reaction Ru(PhEt)* → Ru(cyclo[C(CH2CH2)CHCHCHCHCH])* + H* on Ru(10-15), PhEt: ethylbenzene | optB88-vdW//rev-vdW-DF2 (remark: the same calculation in rev-vdW-DF2 missed its lab check) | activation energy (Ea) relative to the adsorbed reactant state: 0.44 eV
elementary step CH2CH* + * → CH2* + CH* on Mo(110) | rev-vdW-DF2 (remark: this method missed its lab check; the barrier may be far too high, as the path may not begin at the reactant's lowest pose; only an estimate, as no saddle converged) | activation energy (Ea) relative to the adsorbed reactant state: 0.94 eV
the reaction NH3* → NH2* + H* on Ir(111) precovered with 7.8 F per nm², 1.03 nm² cell | RPBE//rev-vdW-DF2 | activation energy (Ea) relative to the adsorbed reactant state: 2.16 eV | transition-state energy relative to the separately adsorbed products: 0.87 eV | transition-state energy relative to that on the clean surface, both referenced to the gas phase: -0.46 eV
reaction TaCp(CO)4* → TaCp(CO)3* + CO* on Al-terminated Al3Ta(110) precovered with 17.2 Al per nm², in-plane cell area 1.86 nm² | rev-vdW-DF2 (remark: this method missed its lab check on clean surfaces' barriers) | activation energy (Ea) relative to the adsorbed reactant state: 0.76 eV | transition-state level on the energy profile, with the gas-phase reactant as zero: 0.22 eV | transition-state energy relative to that on the clean surface, both referenced to the gas phase: 0.80 eV
Mo(NH2)I2* dissociation to Mo(NH)I2* and H* on the Mo/N termination of β-Mo2N(001) | optB88-vdW//rev-vdW-DF2 (remark: the same calculation in rev-vdW-DF2 missed its lab check; the program warned about an electronic state) | activation energy (Ea) relative to the adsorbed reactant state: 1.50 eV
the reaction CH3NHCH2* → CH3NHCH* + H* on Cu(111) | r2SCAN+rVV10//rev-vdW-DF2 (remark: the same calculation in rev-vdW-DF2 missed its lab check) | activation energy (Ea) relative to the adsorbed reactant state: 1.06 eV
elementary step CHOH* + * → CH* + OH* on Rh(211) | optB88-vdW//rev-vdW-DF2 (remark: the same calculation in rev-vdW-DF2 missed its lab check) | activation energy (Ea) relative to the adsorbed reactant state: 0.98 eV
reaction Ni(cyclo[CCHCHCHCH])(CH2CHCH2)* → Ni(CH2CHCH2)* + cyclo[CCHCHCHCH]* on Ni-terminated δ-Ni2Si(100) (axes b < a < c) | RPBE//rev-vdW-DF2 | activation energy (Ea) relative to the adsorbed reactant state: 0.49 eV